Simulation summary

We ran strained cells' stresses (r2SCAN) on CuZn2GaTe4 in I-42m and found that its longitudinal modulus used as AMSET input is 88 GPa.
We ran strained cells' stresses (r2SCAN) on monoclinic ZrO2 and found that its longitudinal modulus used as AMSET input is 312 GPa.
We ran strained cells' stresses (r2SCAN+rVV10) on zinc-blende BePo in F-43m and found that its longitudinal modulus used as AMSET input is 99 GPa.
When AgCd2AlSe4 in I-42m is calculated with strained cells' stresses (r2SCAN+rVV10), the longitudinal modulus used as AMSET input is 78 GPa.
We ran strained cells' stresses (r2SCAN+rVV10) on TeSe2 in C2 and found that its longitudinal modulus used as AMSET input is 40 GPa.
When La3AgSnS7 in P6_3 is calculated with strained cells' stresses (r2SCAN+rVV10), the longitudinal modulus used as AMSET input is 106 GPa.
When ZrS2 in P-3m1 is calculated with strained cells' stresses (r2SCAN+rVV10), the longitudinal modulus used as AMSET input is 72 GPa.
When NaSb3O4Cl2 in Amm2 is calculated with strained cells' stresses (r2SCAN+rVV10), the longitudinal modulus used as AMSET input is 105 GPa.
We ran strained cells' stresses (r2SCAN) on WFeSi in F-43m and found that its longitudinal modulus used as AMSET input is 435 GPa.
When ZnIn2SnP4 in I-42m is calculated with strained cells' stresses (r2SCAN), the longitudinal modulus used as AMSET input is 122 GPa.
We ran strained cells' stresses (r2SCAN+rVV10) on CdAlBiTe in R3m (temperature: 900, bands: hse06, carriers: electrons, doping: 19) and found that its longitudinal modulus used as AMSET input is 70 GPa.
We ran strained cells' stresses (r2SCAN+rVV10) on galenobismutite (PbBi2S4) and found that its longitudinal modulus used as AMSET input is 63 GPa.